DFT results

formula	system	theory	remark	result
a 3-atom Zn cluster on bare AlN(10-10)	lowest heaped or upright form	r2SCAN+rVV10	-	shortest Zn-Zn bond length in the cluster 2.49 angstrom; d_min to surface N 2.07 angstrom; total Bader charge of the cluster -0.03 e; net spin magnetisation of the cluster by Hirshfeld partitioning 0.0 μ_B; adhesion energy relative to the free cluster frozen in its supported geometry (positive = bound) 2.71 eV
zinc cluster (n = 3) on a bare TiN(111) substrate with an titanium-terminated surface	lowest-energy 2D structure, lying flat	DFT (PBEsol)	the slab's magnetism may be an artefact	shortest Zn-Zn bond length in the cluster 2.83 angstrom; d_min to surface Ti 2.53 angstrom; total Bader charge of the cluster -1.47 e; net spin magnetisation of the cluster by Hirshfeld partitioning 0.0 μ_B; adhesion energy relative to the free cluster frozen in its supported geometry (positive = bound) 5.68 eV
Zn_3 cluster on 1L-WSe2	lowest-energy 2D structure, lying flat	r2SCAN+rVV10	-	shortest Zn-Zn bond length in the cluster 2.65 angstrom; d_min to surface Se 3.13 angstrom; total Bader charge of the cluster 0.18 e; net spin magnetisation of the cluster by Hirshfeld partitioning 0.0 μ_B; adhesion energy relative to the free cluster frozen in its supported geometry (positive = bound) 0.84 eV
Zn4 cluster on Ru(0001)	lowest-energy 2D structure, lying flat	r2SCAN+rVV10	-	shortest Zn-Zn bond length in the cluster 2.62 angstrom; d_min to surface Ru 2.46 angstrom; total Bader charge of the cluster 0.63 e; net spin magnetisation of the cluster by Hirshfeld partitioning 0.0 μ_B; adhesion energy relative to the free cluster frozen in its supported geometry (positive = bound) 7.90 eV
supported Zn_6 cluster on bare α-Al2O3(0001)	lowest-energy 2D structure, lying flat	r2SCAN+rVV10	the flat form isn't level	shortest Zn-Zn bond length in the cluster 2.51 angstrom; d_min to surface O 2.19 angstrom; total Bader charge of the cluster 0.40 e; net spin magnetisation of the cluster by Hirshfeld partitioning 0.0 μ_B; adhesion energy relative to the free cluster frozen in its supported geometry (positive = bound) 5.40 eV